DFT results

tetragonal potassium tetrafluoroargentate (space group I4/mcm) | r2SCAN | dE_g/dP: -36.0 meV/GPa | calculated derivative of the band gap with respect to ln V: 1.00 eV | calculated logarithmic volume derivative of the minimum direct bandgap: 0.52 eV | bulk modulus: 27.7 GPa